Calculated properties

Calculations on ZrCuGe in P4/nmm with r2SCAN-L yield an average DOS within approximately ±0.4 eV of the Fermi level of 0.394 states/eV per atom. Calculations on Mg substituting for Ti (11-fold site) in Ti6GeSi2 in P31m (1 in 18) with HISS yield an average DOS within approximately ±0.4 eV of the Fermi level of 0.417 states/eV per atom. Calculations on a Cl-for-S substitution (next to 3 In and 1 Rh) in RhIn₂S₄ in Imma (1 in 16) with r2SCAN+SOC yield an average DOS within approximately ±0.4 eV of the Fermi level of 0.230 states/eV per atom. Calculations on YZr2Pt9 in P4/mmm with HISS yield an average DOS within approximately ±0.4 eV of the Fermi level of 0.271 states/eV per atom.